{"formula": "Mo(110), with half a layer of O in threefold hollows (2×1)", "case": "F atom (bonded to Si, and to Mo of the surface) of intact adsorbed SiF4, coverage 0.89 per nm²", "xc": "RPBE ΔSCF on r2SCAN+rVV10 geometries", "remark": "not checked against measurements; partly dissociated, with a bond stretched by over 18%; at best metastable, as a reacted form is lower", "F 1s binding energy plus the adsorbate-free surface's work function minus the 1s binding energy of F bonded to Si in gaseous SiF4 [eV]": -4.96}
{"formula": "amorphous HfO2 with 6.7 OH per nm²", "case": "reaction [C11H19O2]* + HfCp(NMe2)3 → NMe2* + [C11H19O2]Hf(C5H5)(NMe2)2* (HfCp(NMe2)3 = (cyclopentadienyl)tris(dimethylamido)hafnium) at a full inhibitor layer of 2,2,6,6-tetramethyl-3,5-heptanedione (enol) (bound by Hthd + OH* → C11H19O2* + H2O; 1.7 per nm²), 1.19 nm² cell, gas at 10 Pa", "xc": "transition-state theory on HSE06-D3(BJ)//r2SCAN+rVV10", "remark": "not checked against measurements; from a constrained structure, not a true saddle; one patch of a glass that a learned potential made; with estimated vibrations", "base-10 logarithm of the unimolecular rate constant from the adsorbed state in s⁻¹ at 250 °C": -37.3}
{"formula": "α-cristobalite SiO2(101) surface with 4.9 single silanols/nm²", "case": "etch step (*O)3Si(SH) + HCl(g) → (*O)2SiCl(SH) + *OH (HCl breaking the Si-O back bond), computational cell spanning 1.63 nm² in the surface plane", "xc": "RPBE//r2SCAN+rVV10", "remark": "r2SCAN+rVV10 missed its lab check on barriers", "activation barrier relative to the adsorbed reactants [eV]": 1.85, "saddle-point energy relative to the separated-reactant asymptote [eV]": 1.72, "energy barrier for the reverse reaction [eV]": 0.39}
{"formula": "gas-phase dissociative ionization e⁻ + RuCpEt → RuEt⁺ (rearranged) + Cp + 2 e⁻", "xc": "r2SCAN-D4//ωB97X-D3(BJ)", "remark": "not checked against measurements", "thermochemical threshold E_th(0 K) [eV]": 10.86}
{"formula": "AlCo", "sg": "Pm-3m, no. 221", "case": "shear displacement of 1/2[1-11] across the (110) slip plane", "xc": "LDA on r2SCAN geometries", "remark": "not checked against measurements", "γ_us (normal relaxation only) [mJ/m²]": 1486, "generalized stacking fault energy (GSFE) at the end of the slip path, relaxed only normal to the fault plane [mJ/m²]": 1417}
{"formula": "fragmentation of surface-bound CHCHCHCCH into surface-bound CHCHCCH and CH on the silicon-terminated (10-11) face of MoSi2 in its hexagonal form", "xc": "harmonic transition-state theory on optB88-vdW//rev-vdW-DF2", "remark": "the same calculation in rev-vdW-DF2 missed its lab check on barriers", "log10 of the forward rate coefficient in s⁻¹ at 200 °C": -0.3, "log10 of the forward rate coefficient in s⁻¹ at 300 °C": 2.1, "log10 of the forward rate coefficient in s⁻¹ at 400 °C": 3.7, "log10 of the backward rate constant in site⁻¹ s⁻¹ at 300 °C and unit coverages": 0.3}
{"formula": "β-Si3N4", "sg": "P63/m, no. 176", "case": "defect pair of a phosphorus dopant on a silicon site and a boron dopant on a silicon site, C1 geometry, q = 0", "xc": "r²SCAN", "⟨d(P–N)⟩ over 4 N neighbors of the defect P [Å]": 1.665, "⟨d(B–N)⟩ over 3 N neighbors of the defect B [Å]": 1.587, "net μ_spin [μB]": 0}
{"formula": "single Mo adatom on Ti(1 ML, pseudomorphic)/Ta(110)", "xc": "r2SCAN+rVV10", "remark": "not checked against measurements; the program warned about an electronic state; the added element's arrangement is assumed", "minimum activation energy for surface diffusion by hopping [eV]": 0.322, "adatom–substrate atom exchange barrier [eV]": 0.791}
{"formula": "a-InGaZnO4", "case": "O atom (bonded to 2 In, 1 Ga and 1 Zn; 3.81 Å from the defect) at interstitial H (charge -1; as H on metal; nearest metals Zn at 1.6 Å, Ga at 1.8 Å, Ga at 2.7 Å, In at 3.1 Å and Ga at 3.3 Å)", "xc": "HSE06 on r2SCAN geometries", "remark": "such values missed their lab check; a learned potential made the glass; usually not the lowest form at this charge", "¹⁷O quadrupole coupling constant (C_Q) [MHz]": -3.57}
{"formula": "H interstitial at Si3N4/polar GaN interfaces", "case": "1.8 Å into the amorphous Si3N4 from interface 2, the N face, (000-1), of GaN against Si3N4, bonded to 1 N at charge +1, bonded to 1 Si at charge -1, Fermi level at the VBM of GaN, against H2 molecules", "xc": "HISS", "remark": "one site in one model; its depth differs with its charge; not checked against measurements", "formation energy of the -1 charge state [eV]": 3.60}
{"formula": "H interstitial in 2:1:1 (In:Ga:Zn) amorphous In-Ga-Zn oxide", "case": "sample #6 (171 atoms), Fermi level at the CBM, relative to ½H2", "xc": "r²SCAN", "remark": "a learned potential made the glass; not checked against measurements; the trap may ionise in a larger cell", "formation energy E_f at the most favorable site for OH with two neighboring trapped electrons at charge -1 [eV]": 1.01}
{"formula": "CH3CH(CH3)CH(CH3)CH3 on the (0001) surface of ruthenium", "xc": "optB88-vdW//rev-vdW-DF2", "remark": "the same calculation in rev-vdW-DF2 missed its lab check on binding energies", "ΔG of adsorption at 200 °C and a pressure of 10 Pa, harmonic adsorbate model [eV]": 0.32, "ΔG of adsorption at 300 °C and a pressure of 10 Pa, harmonic adsorbate model [eV]": 0.56, "ΔG of adsorption at 400 °C and a pressure of 10 Pa, harmonic adsorbate model [eV]": 0.80}
{"formula": "rutile TiO2", "case": "(001) film clamped to the lattice of MoO2, space group I-4", "xc": "DD-PBE0 on r2SCAN+rVV10 geometries", "remark": "not checked against measurements", "calculated band-gap energy [eV]": 3.7}
{"formula": "amorphous Al2O3 surface bearing 7.2 OH groups per nm²", "case": "reaction [C4H12NSi]* + Mo(PhEt)2 → [C4H12NSi]Mo(PhEt)* + PhEt (Mo(PhEt)2 = bis(ethylbenzene)molybdenum) at a full inhibitor layer of bis(dimethylamino)dimethylsilane (bound by SiMe2(NMe2)2 + H* → SiC4H12N* + C2H7N; 1.8 per nm²), less one molecule per cell,, supercell area 1.11 nm², p_gas = 10 Pa", "xc": "transition-state theory on r2SCAN+rVV10", "remark": "not checked against measurements; crowded by its periodic images; from a constrained structure, not a true saddle; one patch of a glass that a learned potential made; the slab has a lower form; with estimated vibrations", "base-10 logarithm of the per-site net rate in s⁻¹ at 150 °C, assuming no competing reactions": -24.5, "base-10 logarithm of the per-site net rate in s⁻¹ at 250 °C, assuming no competing reactions": -19.8, "base-10 logarithm of the per-site net rate in s⁻¹ at 350 °C, assuming no competing reactions": -17.0}
{"formula": "Ag segregated at the Σ7 (321)[-111] symmetric tilt grain boundary in fcc Cu", "case": "one impurity atom per 0.96 nm²", "xc": "r²SCAN", "remark": "this method missed its lab check", "impurity segregation energy from substitutional solution in bulk copper, energetically most favourable site (negative if bound) [eV]": -0.56}
{"formula": "wurtzite AlN (0001) film sandwiched between short-circuited SrO-terminated SrVO3(001) electrodes", "case": "8 cation planes thick, cubic perovskite SrVO3 strained to fit the film, single domain", "xc": "LDA on r2SCAN+rVV10 geometries", "remark": "not checked against measurements; an electrode reconstructed; an interface reacted; sensitive to spin; a band edge is near the Fermi level in r2SCAN+rVV10, so carriers may spill into the film", "out-of-plane E-field in the film (negative if depolarizing) [MV/cm]": -23.7}